r²SCAN gives a substitutional Te impurity at the S site (Te_S) in MgSO4 in I-4 (1/4 substitution) a strong-absorption onset (α = 10 μm⁻¹) of 5.309 eV, a R at 589 nm of 3.691 %, an index of refraction at 589 nm of 1.476, an imaginary refractive index (589 nm) of 0.000, an index of refraction at 193 nm of 1.495 and an imaginary refractive index (193 nm) of 0.034.
MACE-MPA-0 (machine-learned potential) predicts that a neutral Pt vacancy defect (Vac_Pt) (site 2 of 4) in CaLa3Pt8 in R3m (relative to the pure elements, supercell of 48 atoms) has a formation energy E_f of 2.4 eV.
GGA-PBEsol gives a substitutional Ni impurity at the Ag site (Ni_Ag) in KNa2Ag3P2 in R-3m (1/12 substitution) (remark: doubtful: the moment doesn't fit the electron count, so bands are partly filled on this k-mesh) a total magnetic moment per cell of 0.707 μ_B and a highest spin moment of any atom of 0.423 μ_B.
LDA predicts that Si3CGe2 in P3m1 (remark: doubtful: it includes the strain energy of another functional's geometry) has an enthalpy of formation of 0.3 eV atom⁻¹.
PBEsol+D3(BJ) gives a substitutional Cl impurity at the S site (Cl_S) (site 1 of 3) in ordered ZnS0.375Se0.5Te0.125 in Pm (1/6 substitution) a calculated maximum gap around the Fermi energy of 1.007 eV and a calculated energy gap between occupied and unoccupied states of 0.000 eV.
HSE predicts that SrNi2Si2N in I4/mmm has a density of states within about 0.2 eV of the Fermi energy of 0.239 states/eV per atom.
EAM (force field) predicts that the (100) surface of TiW8 in I4/mmm (9.5 Å film) has a surface energy per unit area of 3.1 J/m^2.
r²SCAN+D3(BJ)-ATM gives LaBiO4 in C2/c an electron effective mass m* of 0.43 m0.
r²SCAN gives the (11-20) face of AuCuGa2O4 in P-6m2 (t_film = 4.5 Å) a surface energy per unit area of 1.2 J/m^2.
PBEsol+DMFT predicts that CaNi2Ga2 in I4/mmm has a maximum PM-phase persistent d-shell moment of 0.065 μ_B and a largest instantaneous d-shell moment m_inst of 0.968 μ_B.
HSE06+D3(BJ) predicts that OsOCl2 in Immm has a density of states within about 0.4 eV of the Fermi energy of 0.148 states/eV per atom.
r²SCAN predicts that Zr4Ta3Nb4VN4 in I4mm has a density of states within about 0.4 eV of the Fermi energy of 0.685 states/eV per atom and a ZrTaNbN–ZrNbVN mixing energy (P4mm endmembers as reference) of 15.50 meV per atom.